| crystal | symmetry | case | method | conduction-band effective mass [m_e] |
|---|---|---|---|---|
| Y2ZnSnO6 (yttrium zinc tin oxide) | C2/m, #12 | - | DFT-PBEsol | 0.42 |
| As2S2Se | R3m | +1% biaxial strain in the (0001) plane | rev-vdW-DF2 | 0.19 |
| LiBaYICl5 | P1, #1 | - | DFT-PBEsol | 1.75 |
| Sr2OTe | P4/nmm, #129 | under an applied pressure of 6 GPa | DFT-r2SCAN | 0.33 |